DFT results

| Formula | Symmetry | Functional | Nearest-neighbour H–N distance [angstrom] | Nearest-neighbour C–H distance [angstrom] | Nearest-neighbour C–N distance [angstrom] |
|---|---|---|---|---|---|
| C5H6N4 | P-1 | r2SCAN+rVV10 | 1.01 | 1.08 | 1.29 |